Simulation summary

CdGaON [Pca21], T = 300 K | DFT (r2SCAN) | cutoff frequency for 50% of the phonon heat transport in 100 nm grains: 87 cm^-1 | cutoff frequency for 90% of the phonon heat transport in 100 nm grains: 205 cm^-1
Ba2MgSbAs [Cmc21], T = 600 K | r2SCAN+rVV10 | cutoff frequency for 50% of the phonon heat transport in 100 nm grains: 34 cm^-1 | cutoff frequency for 90% of the phonon heat transport in 100 nm grains: 82 cm^-1
Bi2InS4Cl [C2/m], at 300 K | r2SCAN+rVV10 | cutoff frequency for 50% of the phonon heat transport in 100 nm grains: 53 cm^-1 | cutoff frequency for 90% of the phonon heat transport in 100 nm grains: 194 cm^-1
La3MnFeS7 [P63], at 300 K | DFT (r2SCAN) | cutoff frequency for 50% of the phonon heat transport in 100 nm grains: 41 cm^-1 | cutoff frequency for 90% of the phonon heat transport in 100 nm grains: 117 cm^-1
monazite-type lanthanum arsenate, T = 300 K | DFT (r2SCAN) | cutoff frequency for 50% of the phonon heat transport in 100 nm grains: 64 cm^-1 | cutoff frequency for 90% of the phonon heat transport in 100 nm grains: 354 cm^-1
CuMg30AlO32 [P4/mmm], at 300 K | DFT (r2SCAN) | cutoff frequency for 50% of the phonon heat transport in 100 nm grains: 187 cm^-1 | cutoff frequency for 90% of the phonon heat transport in 100 nm grains: 392 cm^-1
La2CoFeO6 [R-3], at 300 K | r2SCAN+U | cutoff frequency for 50% of the phonon heat transport in 100 nm grains: 99 cm^-1 | cutoff frequency for 90% of the phonon heat transport in 100 nm grains: 336 cm^-1
ZrSnO4 [I-4m2], T = 600 K | DFT (r2SCAN) | cutoff frequency for 50% of the phonon heat transport in 100 nm grains: 103 cm^-1 | cutoff frequency for 90% of the phonon heat transport in 100 nm grains: 293 cm^-1
Rb2PbO3 [Cmc21], at 300 K | DFT (r2SCAN) | cutoff frequency for 50% of the phonon heat transport in 100 nm grains: 46 cm^-1 | cutoff frequency for 90% of the phonon heat transport in 100 nm grains: 382 cm^-1
Ca2RhNbO6 [P21/c], at 300 K | DFT (r2SCAN) | cutoff frequency for 50% of the phonon heat transport in 100 nm grains: 95 cm^-1 | cutoff frequency for 90% of the phonon heat transport in 100 nm grains: 276 cm^-1
Ba4InSbO8 [Cmmm], T = 300 K | DFT (r2SCAN) | cutoff frequency for 50% of the phonon heat transport in 100 nm grains: 63 cm^-1 | cutoff frequency for 90% of the phonon heat transport in 100 nm grains: 262 cm^-1
PtSiS [Pca21], T = 300 K | DFT (r2SCAN) | cutoff frequency for 50% of the phonon heat transport in 100 nm grains: 90 cm^-1 | cutoff frequency for 90% of the phonon heat transport in 100 nm grains: 146 cm^-1
MnTi(PO4)2 [P21/m], T = 600 K | r2SCAN+U | cutoff frequency for 50% of the phonon heat transport in 100 nm grains: 77 cm^-1 | cutoff frequency for 90% of the phonon heat transport in 100 nm grains: 336 cm^-1
InSbS4 [Imma], T = 300 K | DFT (r2SCAN) | cutoff frequency for 50% of the phonon heat transport in 100 nm grains: 50 cm^-1 | cutoff frequency for 90% of the phonon heat transport in 100 nm grains: 155 cm^-1
NaSmGeO4 [Pnma], T = 300 K | DFT (r2SCAN) | cutoff frequency for 50% of the phonon heat transport in 100 nm grains: 65 cm^-1 | cutoff frequency for 90% of the phonon heat transport in 100 nm grains: 177 cm^-1
Na2YbGeO4 [I-42m], T = 600 K | DFT (r2SCAN) | cutoff frequency for 50% of the phonon heat transport in 100 nm grains: 61 cm^-1 | cutoff frequency for 90% of the phonon heat transport in 100 nm grains: 179 cm^-1